Calculated properties

ZnSiN2 in P3m1 | PET-OMAD-S (machine-learned potential) | modulus of rigidity (Hill average) 94.20 GPa | modulus of elasticity (Hill average) 241.0 GPa | C11 321.1 GPa | C12 124.0 GPa | C13 90.27 GPa | C33 386.7 GPa
HfZr3O8 in Pmm2, +3% biaxial strain in the (010) plane, other dimensions held | PBE | strain energy 19.63 meV atom⁻¹ | mean in-plane normal stress in the tension-positive convention 8.191 GPa